Calculated properties

According to B2GP-PLYP-D3(BJ)//ωB97X-D3(BJ), gaseous SOF2 (name: thionyl fluoride) has an adiabatic electron affinity E_ea of 1.19 eV.